Calculated properties

When KBr3 [R-3m] is calculated with PBEsol+D3(BJ), the cell volume per atom is 43.1 Å³ per atom.